At the DFT (r2SCAN) level, a Co2NiAl(11-20) slab [R3m] (5.1 Å film) shows a magnetization M of 0.98 μ_B/atom.
At the DFT (r2SCAN) level, a VMnFeGa(110) slab [F-43m] (6.0 Å film) (remark: doubtful) shows a magnetization M of 0.97 μ_B/atom.